DFT results

V4C3 (C2/m); HSE12s (remark: doubtful: it includes the strain energy of another functional's geometry); relative energy vs. the Cmmm polymorph 35.51 meV per atom
Ac4SeS3Cl4 (P-43m); LAK (remark: doubtful: it includes the strain energy of another functional's geometry); ΔE_f -2.72 eV atom⁻¹
CsGeSbBr6 (#149); PBEsol; volume 39.9 Å3/atom
SrAuP (P63/mmc); PBEsol; volume 22.4 Å3/atom